Compound & Space group & Method & Remark & Heat of formation [eV/atom] \\
\hline
IrNiSi$_2$ & Pmn2$_1$ & RPBE & doubtful: it includes the strain energy of another functional's geometry & -0.58 \\
CaAl2HfO6 & I-42m & SevenNet-l3i5 (machine-learned potential) & - & -3.05 \\
InGaAl2N4 & P-42m & SevenNet-l3i5+D3(BJ) (machine-learned potential) & - & -0.87 \\
TiNbS3Se & P3m1 & LDA & doubtful: it includes the strain energy of another functional's geometry & -1.35 \\